First-principles data

| formula | space group | system | theory | electron work function [eV] |
|---|---|---|---|---|
| CrNiP | Pnma | (101) surface | r²SCAN | 4.26 |
| V2Ru3In(10-11) slab | P-3m1, trigonal | - | r²SCAN | 4.11 |
| LiNiO2(112) slab | C2/m, monoclinic | - | r²SCAN | 4.15 |
| ReRh2Pt2 | I4/mmm | (105) surface | r²SCAN | 5.32 |